## AlTaB$_4$ [Pmmm]
LAK results
density of states within about 0.2 eV of the Fermi level: 0.165 states/eV per atom

## Ti$_5$HfN$_6$ [C2/m], [100] axis strained uniaxially by -0.8%
AM05 results
density of states within about 0.4 eV of the Fermi level: 0.390 states/eV per atom

## WMoCo6 [P-6m2]
PET-OMat-S (machine-learned potential) results
bulk modulus: 242 GPa

## Pd$_5$Fe$_4$Mn [P2/m]
MACE-MPA-0 (machine-learned potential) results
volume: 14.2 Å³ per atom